DFT results

Formula	System	Method	Remark	Result
Ru(CO)$_5$ on CO-covered, Al-terminated RuAl(100) (CO coverage 6.2 nm⁻²)	surface cell area 1.61 nm²	rev-vdW-DF2	-	shortest interfacial Ru–Al bond, adsorbate Ru to surface Al 2.70 Å; shortest interfacial C–Ru bond, adsorbate C to surface Ru 2.06 Å; shortest interfacial C–Al bond, adsorbate C to surface Al 2.22 Å; shortest interfacial O–Al bond, adsorbate O to surface Al 1.97 Å; maximum Ru-C bond length within the adsorbate 2.09 Å; maximum C-O bond length within the adsorbate 1.43 Å
Cs single atom + V_S(top) + V_S(bottom), nearest pair, in free-standing 1T-ZrS$_2$ monolayer	-	rev-vdW-DF2 on r2SCAN+rVV10 geometries	not checked against measurements; the empty opening is metastable	cross-layer diffusion barrier starting at the landing site 2.68 eV
hydroxylated α-Al$_2$O$_3$(0001) with a bridging OH density of 15.3 nm⁻²	band of the O-H stretch of OH bonded to two Al (the lower in wavenumber of 2 such; one mode per cell) at the reacting site before the step O-H* + Si(nPr)Cl3 → O-Si(nPr)Cl2* + HCl, cell area 1.4 nm²	GGA-PBEsol	such values missed their lab check in r2SCAN+rVV10	harmonic frequency 3674 cm⁻¹
Zn on Si's site near the interface of amorphous SiO2 on amorphous InGaZnO4	2.3 Å into the amorphous SiO2 from interface 1, at a site bonded to 4 O	TASK	one site in one model; the same calculation in HSE06 missed its lab check	-1/-2 trap level above the valence band edge of amorphous InGaZnO$_4$ 1.74 eV